Q: What does r2SCAN give for K5Sc6Zr12O12N12 (C2/m)?
A: The net magnetic moment μ is 0.00 Bohr magnetons per atom.

Task: estimate the r2SCAN result for CaTb2S4 (I-42d) (remark: 4f moments left out).
Answer: net magnetic moment μ 0.00 Bohr magnetons per atom

Q: What does r2SCAN+rVV10 give for Nb2C (P-3m1)?
A: The net magnetic moment μ is 0.00 Bohr magnetons per atom.

Task: estimate the r2SCAN+rVV10 result for Sn4TeBr6 (R3).
Answer: net magnetic moment μ 0.00 Bohr magnetons per atom